Calculations on the recoil ejection of HfCl from the surface of HfO2(-111) (monoclinic), bare slab with 3.1 HCl per nm² added (centre-of-mass kick of 25.35 eV on HfCl along the outward normal, anchored by 5 Hf-O bonds, Hf 2.47 Å under the highest atom, 1.31 nm² cell, 0 K, one trajectory, fragment defined as the kicked atoms plus attached ligands, excluding any that came off) with r2SCAN molecular dynamics yield an E_⊥ of the departing fragment at 11.8 fs of 23.65 eV, an E_⊥ of the departing fragment at 22.3 fs of 20.95 eV, an E_⊥ of the departing fragment at 34.3 fs of 17.55 eV, an E_⊥ of the departing fragment at 47.8 fs of 13.84 eV, an E_⊥ of the departing fragment at 62.8 fs of 10.30 eV and an E_⊥ of the departing fragment at 80.8 fs of 7.95 eV.

With LDA on r2SCAN+rVV10 geometries, we obtain for a free-standing (010) film of 6 cation layers cut from monoclinic (P21/c) ZrO2 (with 1 × (3 O replaced by 2 N) on each face per 27 Å² cell) (remark: not checked against measurements) a surface energy σ (mean of both faces, relative to the crystal and free NH3 and H2O at 0 K) of 4.83 J/m², an E_form referenced to monoclinic P21/c bulk and free molecular NH3 and H2O at 0 K of 1346.7 meV per cation and a net energy cost per swap of 3 O in the bare film for 2 N, supplied by NH3 with loss of H2O (negative if downhill) of 5.437 eV.

With r2SCAN+rVV10, we obtain for the reaction O-H* + AlMe3 → O-AlMe2* + CH4 (first ligand exchange) on α-Al2O3(0001) after chlorination, with 5.1 terminal Cl/nm² and 5.1 bridging OH/nm² (simulation cell of area 1.37 nm²) (remark: not checked against measurements) a ΔE_ads of the pre-reaction complex (negative when bound) of -0.54 eV, a net energy change from isolated reactants to isolated products of -1.93 eV, a net energy change for adsorption plus surface reaction, starting from separated reactants and excluding product desorption of -2.03 eV and an energy of desorption of the volatile reaction product of 0.10 eV.

Calculations on a Cl atom (in ClP; bonded to P) of the adsorbed product of the step O-H* + O-PCl2* → (O)2PCl* + HCl (earlier: PCl3 binds at O-H and loses Cl as HCl) on a-SiO2 functionalized with OH at 4.1 groups/nm² (surface concentration Γ = 0.69 nm⁻²) with r2SCAN ΔSCF on r2SCAN+rVV10 geometries (remark: not checked against measurements; one small patch, and a learned potential made the glass; the surface is metastable, as it has a lower form; the product may have lower forms) yield a ΔBE(Cl 2p3/2) vs. Cl bonded to P in PCl3(g) of -1.02 eV, a Cl 2p3/2 CLS in the initial-state approximation, relative to Cl bonded to P in isolated PCl3 molecules of -0.28 eV and an electronic relaxation part of the chlorine 2p3/2 XPS shift, referenced to Cl attached to P in PCl3 vapour of -0.74 eV.

With HSE06, we obtain for Nb incorporated on the Mg sublattice in Al2MgO4 spinel a nearest-neighbour distance d_NN of Nb (neighbour: O), charge +3 of 1.83 angstrom, an off-center displacement of Nb (charge state +3) of 0.00 angstrom, a nearest-neighbour distance d_NN of Nb (neighbour: O), charge +2 of 1.91 angstrom, an off-center displacement of Nb (charge state +2) of 0.01 angstrom, a nearest-neighbour distance d_NN of Nb (neighbour: O), charge +1 of 2.00 angstrom and an off-center displacement of Nb (charge state +1) of 0.01 angstrom.

Calculations on an ordered monolayer of the amine C18H39N (R-NH2 → RNH2*, R = octadecyl) on bare Re(0001) (4.36 molecules per nm², 2 per cell) with optB88-vdW on rev-vdW-DF2 geometries (remark: not checked against measurements; noisy by about 0.05 eV) yield a work function of the unfunctionalized surface of 5.26 eV.

Calculations on one N2 molecule in amorphous-phase Zr2Al2O7 (at the TS, bottleneck of one cell, d(center–nearest atom) = 1.51 Å in the unperturbed host, guest–host d_min = 2.17 Å for N···O) with r2SCAN+rVV10 (remark: a learned potential made the glass; bonds of the glass change; for the intact gas, which may also react with the glass; the gas is partly an ion, which semilocal DFT favours; a lower path may be missing) yield a highest harmonic frequency from the guest-only partial Hessian of 2300 1/cm, a guest harm. vib. freq. (2nd highest, glass fixed) of 470 1/cm, a 3rd highest guest harmonic frequency in the frozen-host approximation of 410 1/cm, a 4th highest harmonic frequency of the guest (host atoms fixed) of 370 1/cm and a 5th highest harmonic frequency of the guest (host atoms fixed) of 340 1/cm.

Calculations on a Sc–Si defect pair (Sc_{Si}–Si_{C}) in 4H-SiC (P63mc, hexagonal) (most stable geometry for each charge state) with HSE06 (remark: not checked against measurements) yield a min eig(P_ij), elastic dipole tensor, q = +3, E_F − E_VBM = 0 (positive for expansion) of 3.4 eV, a second-largest principal value of the elastic dipole tensor P_ij at q = +3 with the Fermi level at the valence band edge (positive sign for expansion) of 18.5 eV and a highest elastic dipole principal value for the defect with charge +3, Fermi level at the top of the valence band (expansion positive) of 24.2 eV.

Calculations on an interstitial Rh in phosphosilicate glass, one P to every eight Si (mean of per-cell minimum-energy sites) with PBEsol on r2SCAN geometries (remark: not checked against measurements; the glass is a bond-switching model; inside a band) yield an E(3+/2+) - E_VBM of -0.97 eV.

With r2SCAN+rVV10, we obtain for wz-ZnO with a cation-site Mn concentration of 4.17% (relaxed lattice parameters and positions (zero stress), one Zn46Mn2O48 SQS, no configurational averaging) (remark: not checked against measurements) a lattice constant a of 3.231 angstrom and a unit-cell dimension along the c axis of 5.204 angstrom.

Calculations on interstitial H in amorphous In-Sn-Zn-O with an In:Sn:Zn atomic ratio of 4:1:1 (Fermi level at the conduction band edge, relative to ½H2) with r2SCAN (remark: a learned potential made the glass; not checked against measurements) yield a SD over samples of the formation energy at the ground-state site, q = +1 of 0.10 eV and a std. dev. over samples of E_form at the lowest-energy site (charge -1, hydride sites only at charge -1) of 0.19 eV.

With r2SCAN+rVV10 on r2SCAN geometries, we obtain for a single Tl impurity in porous organosilicate glass (SiCOH) with methyl groups numbering two-thirds of the Si atoms (mean of per-cell minimum-energy sites) (remark: not checked against measurements; the glass is a bond-switching model; inside a band) an E(2+/1+) - E_VBM of -0.97 eV.

With optB88-vdW on rev-vdW-DF2 geometries, we obtain for an ordered monolayer of the alkyne C10H18 (R-C≡CH → RCC* + ½ H2, R = octyl) on bare Ir(111) (remark: this kind of calculation missed its lab check) an energetically most favorable coverage on a per-molecule basis (out of 3.93, 4.49 and 5.24) of 3.93 molecules/nm².

With rev-vdW-DF2, we obtain for the dissociation of adsorbed H2O into adsorbed OH and H on C6H6-precovered Mo(110) (1.7 C6H6 per nm²) (A = 1.75 nm²) an O–H distance in the transition state, breaking bond of 1.18 angstrom, a magnitude of the imaginary vibrational wavenumber at the saddle point, slab kept rigid of 1022 1/cm, a Q_ads^TS (Bader, net) of -0.39 e and a change in forward activation energy on including zero-point energy of -0.18 eV.

With r2SCAN+rVV10, we obtain for the band of the Ge-H stretch of GeH2 bonded to Ge (mixed with the antisymmetric Ge-H stretch of GeH2 bonded to two Ge; the higher in wavenumber of 2 such; one mode per cell) at the reacting site after the step Ge2H6(g) → Ge2H5* + H* (at the two atoms of one dimer (bare Si and bare Ge)) on bare Si(001) slab with the (2×1) reconstruction (simulation cell of 2.4 nm²) (remark: the product may have lower forms) an ω_harm of 2134 1/cm, an anharmonicity-corrected wavenumber (Morse model) of 2056 1/cm and an ω_harm (D in place of H) of 1521 1/cm.

With r2SCAN+rVV10, we obtain for a shorted capacitor of polar (Pca21) Hf0.5Zr0.5O2 (111) between Rh(111) electrodes (6 cation planes thick, ordered alloy, fcc Rh strained to fit the film, abrupt single-domain model, polarization counted from cubic fluorite, with 1/2 O added and 1/2 H added for each outermost cation at its top interface, polarized away from the top interface, at the interface that the polarization points toward) (remark: not checked against measurements) an interlayer spacing between the last cation layer of the film and the first electrode layer of 2.75 angstrom, a rumpling of the electrode's first atomic plane of 0.17 angstrom, an area-normalized Bader charge of the adjacent half-electrode of -1.07 e/nm², a mean Bader charge on the outermost oxygen atoms of the film of -1.25 e and a maximum O–cation rumpling at the film's termination (positive for O outward) of 0.78 angstrom.

With rev-vdW-DF2 with HSE06 band edges, we obtain for As incorporated on the Se sublattice in rhombohedral Bi2Se3 (6c Wyckoff site, 3 Bi neighbors at an average of 2.85 Å, chemical potentials referenced to the elemental phases (Δμ_i = 0)) (remark: not checked against measurements) a formation energy (E_F = E_g/2) of 1.14 eV and a most stable charge state with the Fermi level at midgap of -1 e.

With r2SCAN, we obtain for an In atom (with a share of the trapped electrons; neighbours O at 2.14, 2.19, 2.23 and 2.35 Å; nearest metal Zn at 2.53 Å; 2.51 Å from the defect) at interstitial H (charge -1; as a hydroxyl; nearest metals Zn at 2.3 Å, Zn at 2.4 Å, Zn at 2.5 Å, In at 2.5 Å and Zn at 2.8 Å) in amorphous In-Ga-Zn oxide (In:Ga:Zn = 5:1:6) (remark: not checked against measurements; a learned potential made the glass; it may ionize in a larger cell; metals trap two of the electrons, and in HSE06 such forms are almost never as stable as charge +1; without the cell's charged background, about 0.2 eV higher per unit of positive charge; with the core hole its sign may differ) an initial-state indium 1s core-electron binding energy minus its mean value in the film without defects of 0.22 eV and an In 1s BE shift (initial state only, same atom, defective minus pristine) of 0.32 eV.

With HSE06, we obtain for isolated Sb adatom on an unsupported GaSe monolayer (remark: such sites, shapes and spins missed their lab check) a height of antimony above the surface atomic plane of the 2D layer (charge state +1) of 2.36 angstrom, a Bader charge on Sb (q = +1) of 0.51 e, a N_↑ − N_↓ (q = 0) of 3 Bohr magnetons, a d_min(Sb–Se) in charge state 0 of 4.22 angstrom, a height of antimony above the surface atomic plane of the 2D layer (charge state 0) of 3.61 angstrom and a Bader charge on Sb (q = 0) of 0.02 e.

With HSE06-D3(BJ)//r2SCAN+rVV10 with a ωB97M-V cluster correction, we obtain for the etch step (*Ge)2(*GeH)Si(OH) + HF(g) → (*Ge)2SiF(OH) + *GeH2 (HF breaking the Si-Ge dimer bond) on Si0.5Ge0.5(100) fully covered by OH–Si–Ge–H dimers, with the adsorbates on alternating sides of the row (at the Si atom initially bonded to one O (1.66 Å) and three Ge (2.39, 2.39, 2.46 Å), 2.46 Å bond cleaved, 1.22 nm² surface cell) (remark: r2SCAN+rVV10 missed its lab check on barriers; one random arrangement of the alloy) a ΔE‡ relative to the adsorbed reactants of 1.74 eV, a relative TS energy (separated reactants = 0) of 1.13 eV and an energy barrier for the reverse reaction of 2.61 eV.

With r2SCAN, we obtain for migration of the Mn interstitial in Ta (P42/mnm, tetragonal) a net atomic charge of Mn from Bader analysis, lowest-energy state of -1.18 e, a magnetic moment of Mn in the lowest-energy state of 0 Bohr magnetons, a relaxation volume Ω_rel of the lowest-energy state of 12.7 Å3 and a shortest Mn-Ta distance in the lowest-energy state of 2.16 angstrom.

With r2SCAN, we obtain for a Ga atom (bonded to 4 O; 3.19 Å from the defect) at an O vacancy holding two H (charge +2; as one H on metal and a hydroxyl; the missing O was bonded to 2 In and 1 Ga; nearest metals Ga at 1.9 Å, In at 2.7 Å, Ga at 3.0 Å, Ga at 3.2 Å and In at 3.4 Å) in amorphous In-Ga-O with In:Ga = 1:2 (remark: not checked against measurements; a learned potential made the glass; without the cell's charged background, about 0.2 eV higher per unit of positive charge; with the core hole its sign may differ) an initial-state gallium 1s core-electron binding energy minus its mean value in the film without defects of 0.33 eV and a Ga 1s BE shift (initial state only, same atom, defective minus pristine) of -0.02 eV.

Calculations on Al on Si's site next to Si on N's site in beta-Si3N4 (P63/m) (on the N site with 3 Si neighbours at a mean 1.73 Å, net spin 1 μB at charge +1 and 0 μB at charge 0) with HISS (remark: one charge is never the lowest (negative U); the pair isn't bound at some charges; such values missed their lab check) yield a classical (Franck-Condon) emission energy for radiative electron capture at charge +1 of 3.29 eV, a Franck-Condon photoionization energy for electron release from charge 0 of 5.38 eV, a vertical emission energy for radiative capture of a hole by the defect in charge state 0 of 1.24 eV and a vertical absorption energy for exciting a valence band electron to the defect at charge +1 of 3.33 eV.

Calculations on an In atom (bonded to 5 O; to 6 O without the defect; 2.40 Å from the defect) at an O vacancy (charge +2; the missing O was bonded to 3 In and 1 Zn; nearest metals Zn at 2.0 Å, In at 2.4 Å, In at 2.5 Å, In at 2.6 Å and In at 3.3 Å) in amorphous In-Zn-O with In:Zn = 2:1 with HSE06 on r2SCAN geometries (remark: such values missed their lab check, which had only other elements; a learned potential made the glass) yield a ¹¹⁵In NQCC (C_Q) of 189 MHz.